DFT results

Crystal; Symmetry; Method; Result
monoclinic Bi2La6Sb3Se; C2/m; r2SCAN+rVV10; EF-referenced center of mass of the occupied Se 4p partial DOS -3.98 eV
orthorhombic UFeCsSe3; Cmcm; r2SCAN+rVV10; "EF-referenced center of mass of the occupied U 5f partial DOS -0.97 eV; Se 4p PDOS per atom integrated over occupied states 4.6; EF-referenced center of mass of the occupied Se 4p partial DOS -3.43 eV"
monoclinic CePb2Tl3Te6; C2/m; r2SCAN+rVV10; EF-referenced center of mass of the occupied Te 5p partial DOS -1.70 eV
monoclinic La4AsTe2S; P2/m; r2SCAN+rVV10; EF-referenced center of mass of the occupied S 3p partial DOS -4.66 eV